[r2SCAN+rVV10] amorphous phase of Nb₂O₅, reaction Nb-O + NH3 → Nb-NH2 + H-O of one molecule with one Nb-O bond, at the saddle point for one 3.39 Å bond chosen for a low-lying saddle, Nb under attack bound to 5 O, departing O bound to 2 Nb at 113° and 134° from the bond (remark: a learned potential made the glass; other bonds change too; the attacked bond doesn't fully break): QTAIM charge of the attacked Nb center = 2.77 e, q_Bader(leaving O) = -1.26 e, atoms-in-molecules (AIM) net charge of the molecule's nitrogen = -1.40 e, atoms-in-molecules (AIM) net charge of the transferred hydrogen = 0.64 e